DFT results

| Formula | Symmetry | Method | Result |
|---|---|---|---|
| Sr₃InO | #194 | r²SCAN+rVV10 | number of 5s electrons per indium atom in filled states 1.6; In 5s-band center vs. E_F (occupied states) -4.91 eV; number of 5p electrons per indium atom in filled states 3.6; In 5p-band center vs. E_F (occupied states) -0.79 eV; number of 2p electrons per oxygen atom in filled states 5.4; O 2p-band center vs. E_F (occupied states) -4.23 eV |
| Cs₃Mn₄P₁₂O₃₆ | #8 | r²SCAN+U | number of 5p electrons per cesium atom in filled states 6.0; cesium 5p band centre (filled states only, valence band top at zero) -7.27 eV; number of 3d electrons per manganese atom in filled states 5.1; manganese 3d band centre (filled states only, valence band top at zero) -2.50 eV; number of 3p electrons per phosphorus atom in filled states 1.0; phosphorus 3p band centre (filled states only, valence band top at zero) -6.80 eV |
| Ba₂BiBr | #166 | r²SCAN+rVV10 | number of 4p electrons per bromine atom in filled states 5.8; bromine 4p band centre (filled states only, valence band top at zero) -4.48 eV |
| SrLaFeVO₆ | #1 | r²SCAN+U | number of 5d electrons per lanthanum atom in filled states 1.2; lanthanum 5d band centre (filled states only, valence band top at zero) -4.03 eV; number of 4f electrons per lanthanum atom in filled states 0.2; lanthanum 4f band centre (filled states only, valence band top at zero) -3.07 eV; number of 3d electrons per iron atom in filled states 5.6; iron 3d band centre (filled states only, valence band top at zero) -6.58 eV |